DFT results

When a Ga dangling bond (backed by two As and one O) with added NH2 near the interface of Al2O3 on Ga-terminated GaAs(001) (0.7 Å below interface 1 on the GaAs side, top Al2O3/cation-terminated GaAs(001) interface) is calculated with HISS (remark: one site in one model; the site was built around H, so may be tight; a lower structure may be missing; the passivant also bonds to other atoms; not checked against measurements), the NH2 binding energy (positive = bound) vs. the free radical, charge state 0 before and after is 3.93 eV, the NH2 binding energy (positive = bound), free-radical reference, Fermi level at the top of the GaAs valence band is 2.53 eV, the NH2 binding energy vs. the free radical, positive when bound, EF at GaAs mid-gap is 3.34 eV and the Eb(NH2) relative to the isolated NH2 radical, Eb > 0 if bound, EF = EC of GaAs is 3.57 eV.